{"formula": "RhPdIn2", "sg": "P4/mmm", "case": "started as P4/mmm (form 2)", "xc": "HSE06", "calculated band gap [eV]": 0.00}
{"formula": "coesite (SiO2)", "sg": "C2/c, monoclinic", "case": "(010) plane strained biaxially by -0.8%", "xc": "LDA", "calculated band gap [eV]": 5.81, "experiment": "unstrained SiO2 (amorphous, fused silica): band gap = 8.9 eV"}
{"formula": "cubic perovskite SrNbO3", "sg": "Pm-3m", "case": "+0.8% biaxial strain in the (111) plane", "xc": "PBEsol+DMFT", "calculated band gap [eV]": 0.00}
{"formula": "orthorhombic-I ZrO2", "sg": "Pbca, orthorhombic", "xc": "r²SCANh", "calculated band gap [eV]": 5.15, "experiment": "ZrO2 (phase not stated): band gap = 5.8 eV (indirect)"}
{"formula": "CuMn3", "sg": "Pmmn, orthorhombic", "xc": "mBEEF", "remark": "doubtful", "calculated band gap [eV]": 0.00}
{"formula": "Mg4PbSSe4", "sg": "R3m, rhombohedral", "xc": "PBEsol", "calculated band gap [eV]": 1.24}
{"formula": "ZnPbMg2Te4", "sg": "Pm, monoclinic", "case": "uniaxially strained by +1.5% along [100]", "xc": "GW (G0W0@PBEsol)", "calculated band gap [eV]": 1.18}
{"formula": "Zn4Pt4MgLi3", "sg": "Cm, monoclinic", "xc": "r2SCAN", "calculated band gap [eV]": 0.00}
{"formula": "In2GaAlSb4", "sg": "Amm2", "case": "+1% biaxial strain in the (001) plane, other dimensions held", "xc": "SCAN", "calculated band gap [eV]": 0.00}
{"formula": "NaCaLaBr6", "sg": "P3", "xc": "evGW0@r²SCAN", "calculated band gap [eV]": 6.73}
{"formula": "InHg2CuS4", "sg": "Cm, monoclinic", "xc": "HSE06", "calculated band gap [eV]": 0.68}
{"formula": "Co2K5S4Br", "sg": "I4mm, tetragonal", "xc": "PBEsol+DMFT", "calculated band gap [eV]": 2.24}
{"formula": "Sn6CO2", "sg": "P-31m, trigonal", "xc": "HISS", "calculated band gap [eV]": 0.00}
{"formula": "ordered HgS0.25Te0.75", "sg": "P3m1, trigonal", "xc": "CAM-B3LYP", "remark": "doubtful", "calculated band gap [eV]": 0.93}
{"formula": "In2Ga5PSb6", "sg": "R3m", "xc": "N12", "calculated band gap [eV]": 0.00}
{"formula": "Cu4PtNb", "sg": "F-43m, cubic", "case": "(001) plane strained biaxially by +1.2%", "xc": "r2SCAN", "calculated band gap [eV]": 0.00}